Simulation summary

crystal; system; method; remark; result
reaction CH3CH2OH* + O* → CH3CH2O* + OH* on the Ru(0001) surface; -; RPBE//rev-vdW-DF2; not checked against measurements; ΔrE for separately adsorbed species 0.13 eV
amorphous SiO2 with 4.1 OH per nm²; "reaction [C2H3O2]* + Mo(cht)(CO)3 → [C2H3O2]Mo(cht)(CO)2* + CO (Mo(cht)(CO)3 = tricarbonyl(cycloheptatriene)molybdenum) at a full inhibitor layer of acetic acid (bound by AcOH + OH* → C2H3O2* + H2O; 3.4 per nm²), less one molecule per cell,, 1.45 nm² cell"; rev-vdW-DF2//r2SCAN+rVV10; "not checked against measurements; one patch of a glass that a learned potential made; the slab has a lower form"; "reaction energy to the adsorbed products, relative to the separated reactants 0.68 eV; overall energy change of reaction from isolated reactants to isolated products 0.88 eV"
the reaction SiClI3* → SiI3* + Cl* on Si-terminated tetragonal WSi2(112); -; rev-vdW-DF2; "not checked against measurements; an adsorbate has partly split"; ΔrE for separately adsorbed species -1.18 eV
amorphous TiO2 with 4.1 OH per nm²; reaction RuCp2 → Ru(C5H5)* + C5H5* (RuCp2 = bis(cyclopentadienyl)ruthenium), 1.46 nm² cell; rev-vdW-DF2//r2SCAN+rVV10; "not checked against measurements; one patch of a glass that a learned potential made; the product is barely a minimum"; reaction energy to the adsorbed products, relative to the separated reactants 1.45 eV
SiN:H (amorphous, H content 20 at.%, model Si44N62H26); reaction Si-H + NH3 → Si-NH2 + H2 of one molecule with one Si-H bond, single site chosen for low TS energy, bond length: 1.48 Å, attacked Si coordination: H 1.48 Å, N 1.72 Å, N 1.73 Å, N 1.75 Å, leaving H coordination: 1 Si; rev-vdW-DF2 on r2SCAN+rVV10 geometries; "the same calculation in r2SCAN+rVV10 missed its lab check on reaction energies; the glass is a bond-switching model"; reaction energy (relative to the gas-phase molecule and pristine glass, by-product in the gas phase, negative if exothermic) -0.69 eV
amorphous Si3N4 functionalized with NH2 (4.3/nm²) and NH (4.3/nm²); etch step (*N)3Si(NH2) + H2O(g) → (*N)2Si(NH2)(OH) + *NH (H2O breaking the Si-N back bond), scission of the 1.79 Å bond at the Si with starting Si-N bonds of 1.73, 1.73, 1.79 and 1.79 Å, in-plane cell area 1.16 nm²; rev-vdW-DF2//r2SCAN+rVV10; "not checked against measurements; its edge-sharing tetrahedra may be unusually reactive; one patch of a glass that a learned potential made; one site of one small amorphous model; the surface is metastable, as it has a lower form"; E_rxn (product minus isolated reactants) -1.35 eV
C2H6* → 2 CH3* on Co/Si-terminated CoSi2(110); -; rev-vdW-DF2; not checked against measurements; ΔrE for separately adsorbed species -0.11 eV
amorphous BN with sp² bonding; reaction B-N + NH3 → B-NH2 + H-N of one molecule with one B-N bond, representative scissile bond of 1.47 Å, attacked B center 3-fold coordinated by N, departing N 3-fold by B, angled 110° and 122° from that bond; rev-vdW-DF2 on r2SCAN+rVV10 geometries; "the same calculation in r2SCAN+rVV10 missed its lab check on reaction energies; the glass is a bond-switching model; other bonds change too; the attacked bond doesn't fully break"; ΔE_rxn (vs. free molecule + empty glass, negative = favourable) 0.24 eV
formation of SiH3* and iPr-amd* from SiH3N(C(CH3)(NCH(CH3)2))(CH(CH3)2)* on the NiSi(111) surface terminated by Ni and Si atoms; iPr-amd: N,N'-diisopropylacetamidinate; r2SCAN+rVV10//rev-vdW-DF2; not checked against measurements; ΔrE for separately adsorbed species -1.58 eV
the reaction Al(CH3)3* + RhCl(CO)2* → Al(CH3)3Cl* + Rh(CO)2* on Rh(111); -; r2SCAN+rVV10//rev-vdW-DF2; "this method puts whole depositions too far uphill; a pose with a barely broken bond is lower; the slab's lower magnetic state isn't used"; ΔrE for separately adsorbed species 1.25 eV
SiCl3F* → SiCl2F* + Cl* on the Si-terminated Mo3Si(110) surface; -; RPBE//rev-vdW-DF2; not checked against measurements; ΔrE for separately adsorbed species -0.73 eV
the reaction AlH(CH3)2* → Al(CH3)2* + H* on Al-terminated θ-CuAl2(001) precovered with 21.9 Cu per nm²; 1.46 nm² cell; r2SCAN+rVV10//rev-vdW-DF2; "this method puts whole depositions too far uphill; the surface itself rearranges; the layer rearranges into a lower form than its reference; it may split as it lands; an adsorbed state may be short-lived; the layer has a lower arrangement that the search missed; the layer is metastable; the products may have a lower form, or attract"; ΔrE for separately adsorbed species 0.47 eV
amorphous hydrogenated silicon-rich nitride (SiN:H) with 13 atomic percent hydrogen (simulation cell Si52N56H16); reaction Si-N + H2O → Si-OH + H-N of one molecule with one Si-N bond, at one 1.75 Å bond picked for a low transition state, with the attacked Si bonded to 3 N and 1 Si, and the leaving N to 1 H and 2 Si at angles of 109° and 123° to the bond; r2SCAN on r2SCAN+rVV10 geometries; "the same calculation in r2SCAN+rVV10 missed its lab check on reaction energies; the glass is a bond-switching model; the attacked bond doesn't fully break"; ΔE_rxn (vs. free molecule + empty glass, negative = favourable) -0.91 eV
amorphous WO3, OH coverage 4.1 nm⁻² (native WOx model); "reaction [C4H12NSi]H* + HfCl4 → [C4H12NSi]HfCl3* + HCl at a full inhibitor layer of bis(dimethylamino)dimethylsilane (bound by SiMe2(NMe2)2 + 2 H* → SiC4H13N* + C2H7N; 2.0 per nm²), cell footprint 1.46 nm²"; ωB97M-V//r2SCAN+rVV10; "not checked against measurements; a product has no bond to the surface, and might desorb; one patch of a glass that a learned potential made; other bonds change too; the reference layer relaxed to a lower form"; overall energy change of reaction from isolated reactants to isolated products 0.40 eV
amorphous MoO3 with 4.1 OH per nm² (a model of molybdenum's native oxide); reaction O-H* + HfCp(OMe)3 → O-Hf(OMe)3* + CpH (HfCp(OMe)3 = (cyclopentadienyl)trimethoxohafnium), 1.46 nm² cell; optB88-vdW//r2SCAN+rVV10; "not checked against measurements; one patch of a glass that a learned potential made"; "reaction energy to the adsorbed products, relative to the separated reactants -1.66 eV; overall energy change of reaction from isolated reactants to isolated products -1.33 eV; reaction energy for desorption of the gaseous product 0.33 eV"
(110) NiAl with 1.1 Br nm⁻² on its terrace; etch step *AlBr + *Br → AlBr2(g) (the Al is an adatom, and takes Br from the terrace), simulation cell with a 0.92 nm² cross-section parallel to the surface; r2SCAN+rVV10; not checked against measurements; ΔE to the adsorbed final state, prior to desorption -0.11 eV
reaction Rh(Me-amd)(CO)* → Rh(CO)* + Me-amd* on Si-terminated MnP-type RhSi(011) (axes b < a < c); Me-amd: N,N'-dimethylacetamidinate; RPBE//rev-vdW-DF2; this method puts whole depositions too far uphill; ΔrE for separately adsorbed species -0.26 eV
MoOCl3(ads) → MoCl3(ads) + O(ads) on hexagonal MoSi2(10-11) (Si termination); -; rev-vdW-DF2; "this method puts whole depositions too far uphill; the surface itself rearranges"; ΔrE for separately adsorbed species -0.17 eV
pristine Mo(110); "reaction [C4H7O]* + MoCl5 → Cl* + [C4H7O]MoCl4* at a full inhibitor layer of butanal (bound by butanal → C4H7O* + ½ H2; 5.9 per nm²), less one molecule per cell,, cell footprint 1.54 nm²"; rev-vdW-DF2//r2SCAN+rVV10; not checked against measurements; reaction energy to the adsorbed products, relative to the separated reactants -1.40 eV
the reaction Al(CH3)2Cl2* + Rh(CO)2* → Rh(CH3)(CO)2* + Al(CH3)Cl2* on Al/Rh-terminated RhAl(110); -; optB88-vdW//rev-vdW-DF2; this method puts whole depositions too far uphill; ΔrE for separately adsorbed species -0.03 eV
Cu2O(100) with 5.6 bridging OH per nm² (a model of copper's native oxide); "reaction O-[C6H11]* + Hf(NMe2)4 → O-Hf(NMe2)3* + [C6H11]NMe2 (Hf(NMe2)4 = tetrakis(dimethylamido)hafnium) at a full inhibitor layer of 3-hexyne (bound by hexyne + H* → C6H11*; 2.8 per nm²), less one molecule per cell,, 1.43 nm² cell"; r2SCAN+rVV10; not checked against measurements; reaction energy to the adsorbed products, relative to the separated reactants 0.45 eV
amorphous Al2O3 surface with an OH density of 7.2 nm⁻²; reaction O-H* + Mo(NtBu)2(NMe2)2 → O-Mo(NtBu)(NHtBu)(NMe2)2* (Mo(NtBu)2(NMe2)2 = bis(tert-butylimido)bis(dimethylamido)molybdenum), cell footprint 2.22 nm²; ωB97M-V//r2SCAN+rVV10; "not checked against measurements; one patch of a glass that a learned potential made; the product is barely a minimum; the slab has a lower form"; reaction energy to the adsorbed products, relative to the separated reactants -1.77 eV
the reaction CHNH* → CNH* + H* on Si-terminated HfSi(210) (axes b < c < a); -; RPBE//rev-vdW-DF2; not checked against measurements; ΔrE for separately adsorbed species 0.54 eV
reaction Ti(N(CH3)2)2Cl* + AlH(CH3)2Cl* → Ti(N(CH3)2)2(CH3)Cl* + AlH(CH3)Cl* on Al-terminated γ-TiAl(110); -; r2SCAN+rVV10//rev-vdW-DF2; "this method puts whole depositions too far uphill; a bond is so stretched that an adsorbate may be little more than its pieces; the slab's lower magnetic state isn't used"; ΔrE for separately adsorbed species 0.07 eV
Ge(110) surface with its remaining dangling bonds terminated by H; "reaction SiH3* → SiH* + H2(g) (elimination from an adsorbed fragment; the group's H leaves with one of its own H atoms) at two bonded surface atoms (Ge-SiH3 and Ge-H), cell cross-section 1.36 nm² parallel to the surface"; HSE06-D3(BJ)//r2SCAN+rVV10; not checked against measurements; "energy change of reaction, final state = separated products 1.98 eV; energy change of reaction up to the adsorbed products 1.89 eV; energy cost of desorbing the gaseous product from the surface 0.09 eV"
otherwise clean Si(001)-2×1, with its top layer of Ge; "reaction SiH3* → SiH2* + H* (decomposition of an adsorbed fragment; the group's H moves to a surface Ge atom that is three or more bonds from its site, and its Si atom bonds to a surface Ge atom that is two bonds from its site) at the two atoms of one dimer (Ge-SiH3 and Ge-H), 2.36 nm² cell"; rev-vdW-DF2//r2SCAN+rVV10; "not checked against measurements; a state with two lone dangling bonds may have a lower, spin-polarized form"; ΔE_rxn 0.46 eV
reaction Mo(N(CH3)2)3(NH2)* → Mo(N(CH3)2)3* + NH2* on Mo/N-terminated β-Mo2N(001); -; RPBE//rev-vdW-DF2; this method puts whole depositions too far uphill; ΔrE for separately adsorbed species -0.63 eV
amorphous organosilicate dielectric (SiCOH) averaging 0.67 methyl groups per silicon atom (simulated as Si27C18O45H54); reaction Si-CH3 + H2S → Si-SH + CH4 of one molecule with one Si-CH3 bond, 3-bond average, typical sites; rev-vdW-DF2 on r2SCAN+rVV10 geometries; "the same calculation in r2SCAN+rVV10 missed its lab check on reaction energies; the glass is a bond-switching model"; reaction energy (relative to the gas-phase molecule and pristine glass, by-product in the gas phase, negative if exothermic) -0.62 eV
amorphous Si2N2O (1.7 NH2/nm², 3.4 OH/nm², 3.4 NH/nm²); "reaction O-H* + Hf(NMe2)4 → O-Hf(NMe2)3* + HNMe2 (with further changes of bonds; Hf(NMe2)4 = tetrakis(dimethylamido)hafnium), cell footprint 1.18 nm²"; r2SCAN+rVV10; "not checked against measurements; its edge-sharing tetrahedra may be unusually reactive; one patch of a glass that a learned potential made; the slab has a lower form"; reaction energy from the separated reactants to the separated products, with the surface annealed -1.93 eV
H abstraction from adsorbed cyclo[CH2CH2CH2CHCH] giving adsorbed cyclo[CH2CH2CHCHCH] and adsorbed H on Si-terminated C54-TiSi2(111); -; rev-vdW-DF2; not checked against measurements; ΔrE for separately adsorbed species 0.39 eV
pristine W(110); "reaction [S]* + Hf(OiPr)4 → OiPr* + [S]Hf(OiPr)3* (Hf(OiPr)4 = tetraisopropoxohafnium) at a full inhibitor layer of butanethiol (bound by BuSH → C4H9* + S* + ½ H2; 2.7 per nm²), cell footprint 1.48 nm²"; rev-vdW-DF2//r2SCAN+rVV10; not checked against measurements; "reaction energy to the adsorbed products, relative to the separated reactants 0.18 eV; overall energy change of reaction from isolated reactants to isolated products 4.38 eV"
amorphous HfO2 surface with an OH density of 6.7 nm⁻²; "reaction Ru(tmm)(CO)3 → Ru(tmm)(CO)2* + CO (Ru(tmm)(CO)3 = tricarbonyl(trimethylenemethane)ruthenium) at a full inhibitor layer of butylphosphonic acid (bound by BuPO3H2 + OH* → PC4H10O3* + H2O; 3.3 per nm²), cell footprint 1.19 nm²"; r2SCAN+rVV10; "not checked against measurements; one patch of a glass that a learned potential made"; reaction energy to the adsorbed products, relative to the separated reactants 2.64 eV